First-principles data

Task: estimate the DFT-PBE result for RbMoRuAs2 (space group I-4m2) (+0.8% uniaxial strain along [110]).
Answer: avg. transverse strain ε$_{T}$ -0.314 %

Task: estimate the DFT-PBEsol result for trigonal K$_{3}$NaCr$_{2}$O$_{8}$ (+3% [0001] uniaxial strain).
Answer: avg. transverse strain ε$_{T}$ -0.546 %

Task: estimate the PBE+D3(BJ) result for Pt2Te3 (space group R-3m) (+3.6% uniaxial strain along [0001]).
Answer: avg. transverse strain ε$_{T}$ -0.711 %

Task: estimate the PBE+D3(BJ) result for PbSi$_{4}$C$_{7}$ (space group P-6, hexagonal) (-0.75% [1-100] uniaxial strain).
Answer: avg. transverse strain ε$_{T}$ 0.163 %

Task: estimate the DFT-PBE result for Pt$_{6}$InBi (space group P4/mmm, tetragonal) (+1.5% [001] uniaxial strain).
Answer: avg. transverse strain ε$_{T}$ -0.593 %

Q: What does PBE+D3(BJ) give for HfZrS$_{4}$ (space group P-3m1, trigonal) (-4.5% [1-100] uniaxial strain)?
A: The avg. transverse strain ε$_{T}$ is 0.832 %.

Task: estimate the rev-vdW-DF2 result for TiMoSeTe$_{3}$ (space group P3m1, trigonal) (-4.5% [11-20] uniaxial strain).
Answer: avg. transverse strain ε$_{T}$ 1.482 %

Task: estimate the PBE+D3(BJ) result for W$_{2}$TiReS$_{8}$ (space group P3m1, trigonal) (-2% [11-20] uniaxial strain).
Answer: avg. transverse strain ε$_{T}$ 0.427 %

Q: What does DFT-PBEsol give for VO$_{2}$ (space group I4/mmm, tetragonal) (+1% [001] uniaxial strain)?
A: The avg. transverse strain ε$_{T}$ is -0.495 %.

Q: What does DFT-PBE give for Al$_{4}$P$_{3}$As (space group R3m, rhombohedral) (-1% [1-100] uniaxial strain)?
A: The avg. transverse strain ε$_{T}$ is 0.251 %.

Q: What does PBE+D3(BJ) give for TiVI$_{6}$ (space group P-31m, trigonal) (+1% [0001] uniaxial strain)?
A: The avg. transverse strain ε$_{T}$ is -0.143 %.

Task: estimate the DFT-PBEsol result for PbCaSb4O12 (space group P-31m) (+1% uniaxial strain along [1-100]).
Answer: avg. transverse strain ε$_{T}$ -0.364 %

Task: estimate the DFT-PBEsol result for Nb$_{3}$AlC$_{2}$ (space group P6$_{3}$/mmc, hexagonal) (-0.5% [0001] uniaxial strain).
Answer: avg. transverse strain ε$_{T}$ 0.136 %

Q: What does DFT-PBEsol give for hexagonal La$_{2}$O$_{3}$ (-1.5% [1-100] uniaxial strain)?
A: The avg. transverse strain ε$_{T}$ is 0.670 %.

Q: What does DFT-PBE give for MoGeSi (space group I4mm, tetragonal) (+3% [110] uniaxial strain)?
A: The avg. transverse strain ε$_{T}$ is -0.390 %.

Q: What does DFT-PBEsol give for CoZnO$_{3}$ (space group R-3, rhombohedral) (-1% [0001] uniaxial strain)?
A: The avg. transverse strain ε$_{T}$ is 0.280 %.